DFT results

When SrBe2N2 (100) (space group I4/mcm, tetragonal) (8.4 Å thick film) is calculated with HSE12 (remark: doubtful: it includes the strain energy of another functional's geometry), the surface energy per unit area is 2.2 J/m2.

When PtGaAl4 (110) (space group I41/amd, tetragonal) (6.3 Å thick film) is calculated with r2SCAN, the surface energy per unit area is 1.3 J/m2.

When Mg2Cd3S4Se (11-20) (space group R3m, rhombohedral) (8.2 Å thick film) is calculated with PBEsol, the surface energy per unit area is 0.5 J/m2.

When MgOsO4 (010) (space group Cmmm, orthorhombic) (13.0 Å thick film) is calculated with r2SCAN+D3(BJ), the surface energy per unit area is 1.0 J/m2.